Zr4ZnN3 (P63/mmc) by HSE06 → density of states within about 0.4 eV of the Fermi energy 0.314 states/eV per atom